Relaxed structures from a DFT study of Si on Sb's site at the Sb core of the 30° Shockley partial in GaSb (F-43m)

They can include metastable forms and reference structures, such as a clean host or a free molecule. Learned potentials proposed many of the starting structures, and made any amorphous part.

The defect in the dipole's cell (Ga288Sb287Si), relaxed in r2SCAN:
576
Lattice="23.1983 -21.2788 1.0439 21.9976 21.2788 -0.9209 0 0 17.3492" pbc="T T T"
Sb 13.515 10.176 -0.388
Ga 31.076 11.076 -0.314
Sb 18.599 6.633 -0.198
Sb 26.128 6.625 -0.165
Ga 21.109 7.509 -0.164
Ga 28.623 7.508 -0.222
Sb 21.083 10.166 -0.179
Sb 28.593 10.16 -0.228
Ga 16.039 11.05 -0.25
Ga 23.59 11.047 -0.174
Sb 16.07 13.716 -0.22
Ga 26.094 14.591 -0.168
Sb 23.704 3.084 -0.078
Ga 18.659 3.978 -0.125
Ga 26.198 3.972 -0.105
Sb 23.594 13.703 -0.137
Ga 18.592 14.594 -0.148
Sb 26.127 17.245 -0.089
Sb 18.662 17.254 -0.057
Ga 21.185 18.153 -0.032
Ga 16.432 0.44 0.074
Ga 23.822 0.43 0.053
Sb 13.99 -0.478 0.198
Ga 14.023 -3.137 0.303
Ga 29.066 -3.096 0.266
Sb 31.693 -7.504 0.434
Sb 34.228 -3.878 0.434
Ga 11.609 -6.798 0.509
Ga 34.211 -6.565 0.535
Sb 11.616 -4.191 0.543
Sb 9.082 -7.573 0.639
Ga 6.613 -3.121 0.771
Ga 36.774 -3.038 0.929
Sb 6.681 -0.454 0.957
Ga 4.247 0.471 1.053
Sb 44.604 -0.458 1.18
Ga 42.128 0.445 1.248
Sb 4.58 3.116 1.307
Sb 36.938 -0.392 1.41
Ga 7.143 3.968 1.39
Sb 7.187 6.636 1.484
Ga 37.319 4.058 1.623
Sb 37.356 6.697 1.661
Ga 9.72 7.497 1.693
Sb 12.334 2.985 1.83
Sb 34.833 3.22 1.828
Ga 32.361 7.569 1.799
Sb 32.341 10.207 1.826
Ga 12.256 11.095 1.753
Ga 14.828 3.945 1.946
Sb 14.798 6.614 1.861
Sb 29.887 6.637 1.936
Sb 17.305 10.168 1.932
Ga 27.344 11.05 1.947
Si 10.364 -0.693 1.966
Ga 29.947 3.981 2.006
Sb 22.371 6.626 2.013
Ga 17.314 7.504 1.954
Ga 24.873 7.508 2.004
Sb 24.845 10.163 1.99
Ga 19.821 11.048 1.986
Sb 19.839 13.709 2.025
Sb 27.345 13.703 1.979
Ga 22.35 14.595 2.042
Sb 32.521 -0.436 2.132
Sb 19.935 3.09 2.067
Sb 27.461 3.089 2.066
Ga 22.437 3.97 2.078
Sb 22.407 17.253 2.132
Ga 24.915 18.15 2.106
Sb 25.128 -0.454 2.213
Ga 20.087 0.439 2.247
Ga 27.621 0.434 2.169
Ga 22.772 -17.268 2.348
Sb 17.601 -0.45 2.295
Ga 12.51 0.327 2.257
Sb 20.267 -18.167 2.383
Sb 22.838 -14.612 2.432
Ga 25.351 -13.728 2.443
Ga 22.831 -6.642 2.442
Sb 22.768 -3.987 2.372
Ga 17.742 -3.104 2.399
Ga 25.271 -3.107 2.376
Ga 17.851 -13.707 2.497
Sb 17.854 -11.057 2.524
Sb 25.373 -11.069 2.475
Ga 20.353 -10.176 2.476
Ga 27.889 -10.19 2.522
Sb 20.329 -7.522 2.459
Sb 27.879 -7.529 2.495
Ga 15.311 -6.652 2.539
Sb 15.261 -4 2.486
Sb 30.353 -3.979 2.478
Ga 32.863 -3.054 2.531
Ga 30.394 -6.64 2.577
Ga 10.334 -3.039 2.579
Sb 32.942 -11.1 2.686
Ga 12.849 -10.212 2.664
Sb 12.832 -7.572 2.696
Sb 35.477 -7.502 2.739
Ga 34.811 0.707 2.664
Ga 7.839 -6.68 2.821
Sb 7.884 -4.041 2.873
Ga 8.352 0.353 2.925
Ga 38.01 -6.655 2.981
Sb 38.067 -3.992 3.071
Ga 40.615 -3.127 3.164
Sb 3.059 -0.46 3.216
Ga 0.587 0.453 3.286
Sb 40.893 -0.472 3.402
Ga 38.424 0.395 3.509
Sb 8.45 3.009 3.526
Sb 38.541 3.087 3.736
Ga 36.112 7.563 3.85
Ga 10.987 3.881 3.905
Sb 10.998 6.571 3.892
Sb 13.517 10.178 3.949
Ga 33.627 4.172 3.988
Sb 33.59 6.78 3.98
Ga 13.513 7.498 4.002
Ga 31.093 11.064 4.019
Sb 18.591 6.626 4.139
Ga 28.633 7.521 4.11
Sb 28.598 10.172 4.105
Ga 16.037 11.059 4.088
Sb 16.06 13.727 4.122
Sb 16.136 3.083 4.156
Sb 31.209 3.092 4.158
Ga 18.65 3.967 4.213
Ga 26.201 3.97 4.23
Sb 26.139 6.627 4.169
Ga 21.102 7.506 4.173
Sb 21.085 10.165 4.156
Ga 23.592 11.051 4.161
Sb 23.608 13.71 4.197
Ga 18.583 14.596 4.196
Ga 26.113 14.602 4.164
Sb 26.174 17.261 4.241
Ga 31.277 0.41 4.311
Sb 23.709 3.087 4.256
Sb 18.642 17.255 4.295
Ga 21.162 18.151 4.312
Sb 21.389 -0.45 4.399
Sb 28.806 -0.455 4.393
Ga 16.253 0.436 4.421
Ga 23.875 0.435 4.375
Sb 24.006 -18.162 4.511
Ga 26.532 -17.267 4.523
Ga 21.505 -3.104 4.532
Sb 13.75 -0.477 4.511
Ga 19.024 -17.272 4.57
Sb 19.087 -14.613 4.647
Sb 26.602 -14.608 4.615
Ga 21.588 -13.725 4.609
Sb 21.602 -11.066 4.642
Ga 24.109 -10.185 4.64
Sb 24.09 -7.527 4.621
Ga 26.601 -6.652 4.648
Ga 19.074 -6.644 4.629
Sb 19.014 -3.991 4.563
Sb 26.543 -3.995 4.569
Ga 13.987 -3.118 4.65
Ga 29.05 -3.101 4.61
Ga 29.128 -13.73 4.681
Sb 29.16 -11.064 4.704
Ga 16.605 -10.178 4.703
Sb 16.581 -7.53 4.692
Sb 14.119 -11.082 4.798
Ga 31.685 -10.18 4.827
Sb 31.699 -7.502 4.77
Ga 11.537 -6.614 4.835
Sb 11.488 -3.945 4.81
Sb 34.248 -3.88 4.768
Ga 34.22 -6.566 4.869
Sb 9.072 -7.568 4.971
Ga 6.687 -3.124 5.078
Sb 6.976 -0.46 5.139
Ga 36.818 -3.081 5.245
Ga 34.899 0.7 5.178
Ga 4.465 0.446 5.314
Sb 44.516 -0.459 5.552
Ga 42.037 0.448 5.637
Sb 4.61 3.106 5.627
Sb 37.184 -0.463 5.694
Ga 7.16 3.963 5.675
Sb 7.199 6.633 5.8
Ga 37.345 4.063 5.919
Sb 37.365 6.7 5.996
Ga 9.727 7.495 6.019
Sb 34.875 3.199 6.077
Ga 12.256 11.097 6.089
Sb 12.314 3.021 6.178
Sb 14.795 6.615 6.203
Ga 32.354 7.58 6.183
Sb 32.339 10.216 6.183
Ga 14.835 3.946 6.291
Ga 29.938 3.986 6.305
Sb 22.372 6.624 6.347
Sb 29.88 6.642 6.275
Ga 17.314 7.503 6.292
Ga 24.874 7.503 6.336
Sb 17.306 10.167 6.266
Sb 24.84 10.158 6.326
Ga 19.823 11.045 6.322
Ga 27.339 11.037 6.286
Sb 27.328 13.687 6.323
Sb 32.746 -0.379 6.413
Sb 19.939 3.09 6.4
Sb 27.454 3.089 6.407
Ga 22.44 3.969 6.413
Sb 19.846 13.706 6.357
Ga 22.357 14.596 6.372
Ga 24.929 18.159 6.424
Ga 20.107 0.438 6.537
Sb 22.419 17.255 6.456
Sb 17.624 -0.454 6.553
Sb 25.093 -0.457 6.58
Ga 27.572 0.434 6.552
Sb 20.252 -18.165 6.727
Ga 22.761 -17.266 6.689
Sb 22.764 -3.988 6.716
Ga 17.746 -3.107 6.719
Ga 25.266 -3.11 6.717
Sb 22.832 -14.609 6.772
Ga 17.858 -13.703 6.829
Ga 25.345 -13.72 6.781
Sb 25.373 -11.061 6.812
Ga 20.354 -10.175 6.817
Sb 20.326 -7.522 6.803
Sb 27.889 -7.518 6.831
Ga 22.828 -6.643 6.785
Sb 15.266 -4.009 6.797
Sb 30.377 -3.957 6.809
Ga 12.572 0.411 6.751
Sb 17.856 -11.054 6.864
Ga 27.892 -10.181 6.861
Sb 12.829 -7.566 6.947
Ga 15.316 -6.66 6.862
Ga 30.408 -6.624 6.91
Ga 32.892 -3.015 6.853
Sb 32.945 -11.102 7.021
Ga 12.847 -10.208 6.96
Sb 35.472 -7.502 7.081
Ga 10.319 -3.258 7.12
Ga 7.821 -6.712 7.164
Sb 7.822 -4.074 7.245
Ga 38.002 -6.651 7.332
Sb 38.047 -3.986 7.439
Ga 40.59 -3.116 7.515
Sb 3.132 -0.45 7.46
Ga 7.939 0.467 7.466
Ga 0.651 0.453 7.556
Sb 10.294 -0.668 7.747
Sb 40.77 -0.452 7.799
Ga 38.282 0.484 7.947
Sb 8.398 3.08 7.882
Sb 38.513 3.143 8.088
Sb 10.984 6.576 8.234
Ga 36.109 7.573 8.183
Ga 10.979 3.887 8.269
Ga 33.643 4.011 8.299
Sb 33.626 6.668 8.306
Ga 13.507 7.498 8.342
Sb 13.516 10.178 8.286
Sb 28.591 10.158 8.445
Ga 16.041 11.051 8.424
Ga 31.074 11.072 8.359
Sb 16.163 3.085 8.495
Sb 31.176 3.121 8.484
Ga 18.664 3.98 8.549
Sb 18.601 6.636 8.476
Sb 26.127 6.624 8.509
Ga 21.111 7.51 8.51
Ga 28.622 7.506 8.452
Sb 21.084 10.167 8.495
Ga 23.591 11.047 8.5
Sb 16.071 13.717 8.454
Sb 23.594 13.705 8.537
Ga 18.594 14.595 8.526
Ga 26.095 14.591 8.504
Ga 31.405 0.478 8.556
Sb 23.703 3.084 8.596
Ga 26.197 3.971 8.569
Sb 26.125 17.247 8.583
Sb 18.663 17.255 8.617
Ga 21.187 18.154 8.641
Sb 21.328 -0.451 8.748
Sb 28.911 -0.446 8.691
Ga 16.454 0.446 8.736
Ga 23.819 0.429 8.728
Sb 24.019 -18.162 8.837
Ga 26.543 -17.269 8.844
Sb 14.011 -0.48 8.828
Ga 19.021 -17.268 8.916
Sb 26.607 -14.61 8.941
Ga 21.585 -13.724 8.949
Sb 18.996 -3.986 8.902
Sb 26.554 -3.986 8.904
Ga 21.491 -3.103 8.87
Ga 29.066 -3.096 8.941
Sb 19.082 -14.61 8.988
Ga 29.136 -13.743 9.006
Sb 21.606 -11.066 8.98
Sb 29.162 -11.073 9.038
Ga 16.593 -10.182 9.042
Ga 24.113 -10.182 8.979
Sb 16.563 -7.53 9.033
Sb 24.098 -7.524 8.958
Ga 19.058 -6.641 8.968
Ga 26.609 -6.644 8.984
Ga 14.035 -3.143 8.979
Sb 14.092 -11.055 9.132
Sb 31.693 -7.504 9.109
Sb 34.228 -3.878 9.109
Ga 31.684 -10.184 9.162
Ga 11.611 -6.82 9.174
Ga 34.211 -6.565 9.21
Sb 11.624 -4.208 9.179
Sb 9.078 -7.576 9.309
Ga 6.616 -3.129 9.435
Ga 36.774 -3.038 9.603
Sb 6.659 -0.451 9.592
Ga 4.222 0.476 9.714
Sb 44.61 -0.458 9.85
Ga 42.132 0.445 9.921
Sb 4.573 3.119 9.978
Ga 7.131 3.983 10.045
Sb 36.938 -0.392 10.085
Sb 7.183 6.646 10.153
Ga 37.318 4.059 10.298
Sb 37.355 6.699 10.335
Ga 9.72 7.495 10.367
Ga 12.256 11.095 10.428
Sb 12.356 3.04 10.508
Sb 34.834 3.22 10.502
Sb 14.808 6.632 10.537
Ga 32.361 7.569 10.474
Sb 32.341 10.207 10.5
Ga 14.861 3.971 10.624
Sb 29.886 6.637 10.611
Ga 17.324 7.514 10.63
Sb 17.309 10.175 10.607
Ga 27.34 11.04 10.622
Sb 10.367 -0.674 10.674
Sb 19.935 3.09 10.742
Sb 27.461 3.089 10.741
Ga 29.946 3.981 10.68
Sb 22.37 6.625 10.688
Ga 24.872 7.504 10.679
Sb 24.841 10.159 10.665
Ga 19.824 11.052 10.661
Sb 19.841 13.712 10.7
Sb 27.333 13.691 10.655
Ga 22.352 14.596 10.717
Sb 32.521 -0.436 10.806
Ga 27.619 0.434 10.844
Ga 22.437 3.969 10.753
Sb 22.407 17.255 10.806
Ga 24.916 18.152 10.781
Sb 25.126 -0.454 10.887
Ga 12.736 0.432 10.949
Ga 20.086 0.44 10.921
Ga 22.773 -17.268 11.02
Sb 22.768 -3.986 11.046
Sb 17.598 -0.449 10.972
Sb 20.268 -18.167 11.057
Sb 22.839 -14.612 11.106
Ga 25.351 -13.728 11.115
Sb 25.373 -11.069 11.149
Sb 20.328 -7.522 11.133
Ga 22.83 -6.642 11.117
Ga 17.748 -3.103 11.073
Ga 25.271 -3.107 11.051
Ga 17.851 -13.707 11.171
Sb 17.854 -11.057 11.198
Ga 20.353 -10.176 11.15
Ga 27.889 -10.19 11.195
Sb 27.879 -7.529 11.169
Ga 15.311 -6.657 11.213
Sb 15.266 -4.003 11.161
Sb 30.353 -3.98 11.153
Ga 32.863 -3.054 11.206
Ga 12.848 -10.211 11.339
Ga 30.395 -6.64 11.251
Ga 10.342 -3.26 11.292
Ga 34.812 0.707 11.338
Sb 32.943 -11.101 11.36
Sb 12.83 -7.569 11.373
Sb 35.478 -7.503 11.414
Ga 7.828 -6.709 11.497
Sb 7.843 -4.068 11.555
Ga 38.01 -6.655 11.655
Sb 38.067 -3.993 11.746
Ga 8.112 0.449 11.662
Ga 40.616 -3.127 11.838
Sb 3.062 -0.459 11.892
Ga 0.588 0.453 11.96
Sb 40.896 -0.472 12.075
Ga 38.427 0.395 12.183
Sb 8.434 3.065 12.204
Sb 38.542 3.087 12.41
Ga 36.112 7.565 12.524
Ga 11.002 3.875 12.607
Sb 10.994 6.569 12.57
Sb 13.516 10.177 12.625
Ga 33.627 4.173 12.662
Sb 33.59 6.78 12.655
Ga 13.512 7.496 12.681
Ga 31.094 11.061 12.695
Sb 16.142 3.087 12.839
Sb 31.209 3.093 12.833
Sb 18.593 6.628 12.816
Sb 26.139 6.626 12.844
Ga 21.104 7.507 12.849
Ga 28.633 7.52 12.785
Sb 21.084 10.165 12.832
Sb 28.598 10.171 12.781
Ga 23.592 11.049 12.838
Ga 16.037 11.058 12.764
Sb 16.06 13.726 12.797
Ga 26.11 14.596 12.843
Sb 23.709 3.087 12.932
Ga 18.656 3.97 12.891
Ga 26.201 3.97 12.905
Sb 23.605 13.708 12.873
Ga 18.583 14.596 12.872
Sb 26.164 17.256 12.92
Ga 23.872 0.434 13.05
Ga 31.277 0.41 12.985
Sb 18.642 17.256 12.969
Ga 21.162 18.151 12.988
Sb 21.385 -0.45 13.076
Sb 28.805 -0.455 13.067
Ga 16.272 0.44 13.113
Sb 24.005 -18.162 13.185
Ga 19.026 -17.272 13.244
Ga 26.528 -17.265 13.199
Sb 19.015 -3.991 13.239
Sb 26.543 -3.996 13.243
Ga 21.506 -3.104 13.206
Sb 13.767 -0.471 13.247
Sb 19.087 -14.614 13.322
Sb 26.6 -14.607 13.29
Ga 21.588 -13.725 13.283
Sb 21.602 -11.067 13.316
Ga 24.109 -10.185 13.314
Sb 24.09 -7.528 13.295
Ga 26.601 -6.653 13.323
Ga 19.074 -6.644 13.304
Ga 14.002 -3.119 13.324
Ga 29.05 -3.101 13.284
Ga 29.126 -13.729 13.356
Sb 29.16 -11.063 13.379
Ga 16.606 -10.179 13.378
Sb 16.581 -7.531 13.367
Sb 31.699 -7.503 13.445
Sb 34.248 -3.88 13.443
Sb 14.118 -11.08 13.474
Ga 31.685 -10.181 13.502
Ga 11.544 -6.631 13.529
Ga 34.22 -6.567 13.544
Sb 11.511 -3.961 13.554
Sb 9.073 -7.57 13.651
Ga 6.679 -3.144 13.776
Ga 36.818 -3.081 13.919
Sb 6.934 -0.48 13.887
Ga 34.9 0.701 13.852
Ga 4.436 0.447 14.012
Sb 44.519 -0.459 14.228
Ga 42.04 0.448 14.311
Sb 4.601 3.107 14.306
Sb 37.185 -0.462 14.367
Ga 7.145 3.975 14.374
Sb 7.195 6.641 14.48
Ga 37.346 4.062 14.593
Sb 37.366 6.7 14.67
Ga 9.726 7.495 14.7
Sb 34.876 3.199 14.752
Ga 12.255 11.096 14.766
Sb 12.308 3.007 14.875
Sb 14.792 6.611 14.881
Ga 32.354 7.58 14.858
Sb 17.305 10.165 14.942
Sb 32.34 10.216 14.86
Ga 14.83 3.939 14.972
Ga 29.938 3.986 14.98
Sb 22.373 6.625 15.023
Sb 29.88 6.642 14.95
Ga 17.311 7.501 14.968
Ga 24.874 7.504 15.011
Sb 24.841 10.158 15.002
Ga 19.822 11.044 14.997
Ga 27.34 11.038 14.962
Sb 19.845 13.705 15.032
Sb 27.331 13.688 15.001
Ga 22.356 14.595 15.049
Sb 32.747 -0.379 15.087
Sb 19.94 3.09 15.079
Sb 27.454 3.089 15.081
Ga 22.441 3.969 15.089
Sb 22.416 17.254 15.132
Ga 24.925 18.158 15.106
Sb 17.626 -0.455 15.246
Ga 20.107 0.439 15.218
Ga 27.572 0.434 15.226
Sb 25.093 -0.457 15.254
Sb 20.252 -18.165 15.402
Ga 22.762 -17.267 15.366
Sb 22.833 -14.61 15.447
Sb 22.764 -3.989 15.391
Ga 17.749 -3.108 15.396
Ga 25.266 -3.11 15.392
Ga 17.858 -13.703 15.504
Ga 25.345 -13.72 15.458
Sb 17.856 -11.054 15.539
Sb 25.374 -11.061 15.487
Ga 20.354 -10.175 15.491
Ga 27.892 -10.182 15.537
Sb 20.326 -7.522 15.477
Sb 27.889 -7.519 15.506
Ga 15.318 -6.659 15.537
Ga 22.828 -6.644 15.459
Sb 15.27 -4.008 15.48
Sb 30.377 -3.957 15.484
Ga 32.892 -3.015 15.527
Ga 12.528 0.396 15.489
Ga 12.848 -10.21 15.64
Sb 12.833 -7.57 15.64
Ga 30.408 -6.624 15.584
Sb 32.944 -11.102 15.696
Sb 35.472 -7.502 15.756
Ga 7.825 -6.711 15.845
Ga 10.315 -3.217 15.848
Sb 7.829 -4.075 15.936
Ga 38.002 -6.651 16.007
Sb 38.047 -3.986 16.114
Ga 40.59 -3.116 16.19
Sb 3.125 -0.452 16.159
Ga 0.647 0.453 16.239
Ga 7.958 0.454 16.186
Sb 40.771 -0.452 16.473
Sb 10.288 -0.662 16.599
Ga 38.282 0.483 16.621
Sb 8.392 3.076 16.562
Sb 38.513 3.143 16.762
Sb 10.982 6.574 16.911
Ga 36.11 7.57 16.858
Ga 10.973 3.885 16.964
Ga 33.643 4.011 16.974
Sb 33.626 6.668 16.98
Ga 13.502 7.496 17.019
Ga 31.405 0.478 17.23
Sb 16.158 3.08 17.174
Sb 31.176 3.121 17.159
Sb 21.332 -0.451 17.425
Sb 28.911 -0.446 17.365
Sb 24.019 -18.162 17.514
Ga 26.542 -17.269 17.528
Ga 21.491 -3.104 17.545
Ga 19.021 -17.267 17.59
Sb 26.607 -14.611 17.619
Ga 21.585 -13.724 17.624
Sb 24.098 -7.524 17.632
Ga 19.059 -6.641 17.643
Sb 18.997 -3.987 17.58
Sb 26.554 -3.986 17.578
Sb 19.082 -14.609 17.663
Ga 29.136 -13.744 17.692
Sb 21.606 -11.066 17.655
Sb 29.162 -11.073 17.716
Ga 16.593 -10.181 17.716
Ga 24.113 -10.182 17.654
Sb 16.563 -7.529 17.709
Ga 26.609 -6.644 17.658
Sb 14.095 -11.059 17.809
Ga 31.684 -10.183 17.837
